DFT results

crystal; system; theory; remark; C_Q(¹⁷O) [MHz]
amorphous InGaZnO4 with a low mass density of 5.53 g cm⁻³; "O atom (bonded to 2 In and 1 Zn; 2.78 Å from the defect) at interstitial H (charge -1; as H on metal; nearest metals In at 2.0 Å, In at 2.0 Å, Zn at 2.4 Å, Zn at 2.9 Å and In at 3.1 Å)"; LAK on r²SCAN geometries; "such values missed their lab check; a learned potential made the glass; usually not the lowest form at this charge"; 5.05